First-principles data

When a neutral Se vacancy (next to 3 Ti) in TiMo3Se2Te6 in P3m1 (36-atom cell, from the pure elements) is calculated with DFT (LDA) (remark: doubtful: it includes the strain energy of another functional's geometry), the defect formation enthalpy ΔH_f is 1.2 eV.
When a neutral vacant Au site in Mg2RhAu in Fm-3m, cubic (relative to the pure elements, supercell of 32 atoms) is calculated with r2SCAN+SOC (remark: doubtful: it includes the strain energy of another functional's geometry), the defect formation enthalpy ΔH_f is 1.5 eV.
We ran GAM on a neutral interstitial Li atom in ordered Sn0.3125Ge0.625Si0.0625 in P3m1, trigonal (relative to the pure elements, supercell of 48 atoms) (remark: doubtful: it includes the strain energy of another functional's geometry) and found that its defect formation enthalpy ΔH_f is 0.5 eV.
When a neutral vacant Ga site (next to 3 P and 1 Sb) in InGaPSb in Cm, monoclinic (relative to the pure elements, supercell of 36 atoms) is calculated with DFT-HSE06 (remark: doubtful: it includes the strain energy of another functional's geometry), the defect formation enthalpy ΔH_f is 3.9 eV.
We ran DFT-HSE06 on a neutral vacant Sb site (site 1 of 4) in In2Al5Sb7 in Imm2, orthorhombic (relative to the pure elements, supercell of 28 atoms) (remark: doubtful: it includes the strain energy of another functional's geometry) and found that its defect formation enthalpy ΔH_f is 3.1 eV.
We ran SevenNet-0+D3(BJ) (machine-learned potential) on a neutral S-on-W antisite defect (next to 6 S) in WSTe in P-6m2, hexagonal (relative to the pure elements, supercell of 24 atoms) and found that its defect formation enthalpy ΔH_f is 3.8 eV.
When a neutral interstitial Cu atom in ZrTa2Pt2Se10 in P3m1, trigonal (relative to the pure elements, supercell of 45 atoms) is calculated with rVV10, the defect formation enthalpy ΔH_f is 0.4 eV.
We ran r2SCAN+SOC on a neutral Au vacancy (site 4 of 5) in Au12Ag3Cu in P4/mmm (32-atom cell, from the pure elements) (remark: doubtful: it includes the strain energy of another functional's geometry) and found that its defect formation enthalpy ΔH_f is 0.7 eV.
When a neutral Zr-on-Hf antisite in HfZrCS in R3m (28-atom cell, from the pure elements) is calculated with DFT-r2SCAN, the defect formation enthalpy ΔH_f is -0.1 eV.
When a neutral vacant Ru site in LaRu2Zn2C in P4/mmm, tetragonal (relative to the pure elements, supercell of 24 atoms) is calculated with PET-MAD-S 1.6 (machine-learned potential), the defect formation enthalpy ΔH_f is 2.2 eV.
When a neutral P-on-Fe antisite defect in hexagonal MnFeP in P-62m, hexagonal (relative to the pure elements, supercell of 27 atoms) is calculated with vdW-DF-C09 (remark: doubtful: it includes the strain energy of another functional's geometry), the defect formation enthalpy ΔH_f is 2.8 eV.
When a neutral vacant O site in Ra2FeTaO6 in Fm-3m, cubic (relative to the pure elements, supercell of 40 atoms) is calculated with DFT-HSE06 (remark: not the ground state; doubtful: it includes the strain energy of another functional's geometry), the defect formation enthalpy ΔH_f is 4.2 eV.
We ran DFT-r2SCAN on a neutral Ca vacancy (9-fold site) in Ca5Bi3O12 in P-62m (40-atom cell, from the pure elements) and found that its defect formation enthalpy ΔH_f is 6.2 eV.
When a neutral O vacancy (next to 3 Al) in CdAl2SnO6 in P-3m1 (30-atom cell, from the pure elements) is calculated with r2SCAN+D3(BJ), the defect formation enthalpy ΔH_f is 7.0 eV.
We ran PET-OMat-S (machine-learned potential) on a neutral vacant Cr site in Ta4WCr in P4/mmm, tetragonal (relative to the pure elements, supercell of 24 atoms) and found that its defect formation enthalpy ΔH_f is 2.2 eV.
We ran DFT-r2SCAN on a neutral vacant Au site (12-fold site) in MgAu6 in P4/mmm, tetragonal (28-atom supercell, Mg-rich conditions) and found that its defect formation enthalpy ΔH_f is 0.2 eV.
When a neutral Co-on-Al antisite defect in Mn2IrRhCo2Al2 in P-4m2, tetragonal (relative to the pure elements, supercell of 32 atoms) is calculated with DFT-PBEsol, the defect formation enthalpy ΔH_f is 2.5 eV.
We ran DFT-PBEsol on a neutral Ga-on-Sb antisite in zinc-blende GaSb in F-43m (32-atom cell, Sb-rich) and found that its defect formation enthalpy ΔH_f is 1.3 eV.
When a neutral Hg-on-Cd antisite in Cd2HgS2Se in I-4m2 (30-atom cell, from the pure elements) is calculated with SCAN+rVV10 (remark: doubtful: it includes the strain energy of another functional's geometry), the defect formation enthalpy ΔH_f is 1.1 eV.
We ran DFT-PBEsol on a neutral vacant N site in Y4N2S2Se in C2/m, monoclinic (relative to the pure elements, supercell of 27 atoms) and found that its defect formation enthalpy ΔH_f is 3.3 eV.
We ran mBEEF on a neutral vacant N site (3-fold site) in HPN2 in P212121, orthorhombic (relative to the pure elements, supercell of 32 atoms) (remark: doubtful: it includes the strain energy of another functional's geometry) and found that its defect formation enthalpy ΔH_f is 3.2 eV.
When a neutral Au vacancy in Mg2Pd4AuBi in R-3m (32-atom cell, from the pure elements) is calculated with DFT-HSE06 (remark: doubtful: it includes the strain energy of another functional's geometry), the defect formation enthalpy ΔH_f is 1.7 eV.
When a neutral vacant Al site in SrZn2AlSi in I4mm, tetragonal (relative to the pure elements, supercell of 25 atoms) is calculated with DFT-PBEsol (remark: doubtful), the defect formation enthalpy ΔH_f is 1.3 eV.
When a neutral vacant La site in CaLaPTe in R3m, rhombohedral (relative to the pure elements, supercell of 28 atoms) is calculated with BEEF-vdW, the defect formation enthalpy ΔH_f is 6.9 eV.
When a neutral vacant Pt site (4-fold site) in YPt2Ge2 in P4/nmm, tetragonal (relative to the pure elements, supercell of 30 atoms) is calculated with vdW-DF3-opt2 (remark: doubtful: it includes the strain energy of another functional's geometry), the defect formation enthalpy ΔH_f is 0.9 eV.
When a neutral Ag-on-Cu antisite in AgCuAsO4 in I-4 (28-atom cell, from the pure elements) is calculated with DFT-HSE06 (remark: doubtful: it includes the strain energy of another functional's geometry), the defect formation enthalpy ΔH_f is 2.1 eV.
When a neutral Li-on-Nb antisite in LiBa3Nb2O9 in P-3m1 (30-atom cell, from the pure elements) is calculated with DFT-PBEsol, the defect formation enthalpy ΔH_f is 12.2 eV.
When a neutral vacant Zn site in NiCuZnAl in P4mm, tetragonal (relative to the pure elements, supercell of 32 atoms) is calculated with PET-OMAD-S (machine-learned potential), the defect formation enthalpy ΔH_f is 1.5 eV.
We ran r2SCAN+D3(BJ) on a neutral vacant Te site (site 1 of 12) in BiInSb6Te12 in P1, triclinic (relative to the pure elements, supercell of 40 atoms) and found that its defect formation enthalpy ΔH_f is 1.7 eV.
We ran r2SCAN+D3(BJ)-ATM on the neutral S self-interstitial in ordered MoS1.25Te0.75 in Pm, monoclinic (relative to the pure elements, supercell of 24 atoms) and found that its defect formation enthalpy ΔH_f is 0.6 eV.
When a neutral Al vacancy (next to 8 Al, 2 Sc and 2 Ti) in ScTiAl6 in P4/mmm (32-atom cell, from the pure elements) is calculated with PET-OMat-S (machine-learned potential), the defect formation enthalpy ΔH_f is 1.3 eV.
When a neutral vacant Te site in HfTiSe2Te2 in P-3m1, trigonal (relative to the pure elements, supercell of 54 atoms) is calculated with rVV10, the defect formation enthalpy ΔH_f is 2.6 eV.